Simulation summary

| Formula | Symmetry | Case | Theory | Remark | Top optical phonon [cm⁻¹] |
|---|---|---|---|---|---|
| Sn₄SSeTe₂ | No. 12 | - | SevenNet-0 (machine-learned potential) | without LO-TO splitting | 144 |
| AlInN₂ | No. 156 | 4.5 GPa | DFT-PBE | without LO-TO splitting | 719 |
| titanium orthosilicate | No. 216 | - | DFT-PBEsol | without LO-TO splitting | 1073 |
| Ir3Al | Pm-3m | on the lattice of Ir3In | MACE-MPA-0 (machine-learned potential) | without LO-TO splitting | 150 |
| 1T-niobium(IV) selenide | - | ε_biax = -0.5% in the (0001) plane | GFN1-xTB (tight binding) | without LO-TO splitting | 278 |
| CsCl-type RuSi | Pm-3m | -3% uniaxial strain along [110] | DFT (r2SCAN) | without LO-TO splitting | 303 |
| AlGa₂AsSb₂ | No. 156 | - | PET-OMat-S (machine-learned potential) | without LO-TO splitting | 307 |
| TaInS₂Se₂ | No. 6 | ε_biax = +0.5% in the (100) plane | PET-MAD-S 1.6+D3(BJ) (machine-learned potential) | without LO-TO splitting | 333 |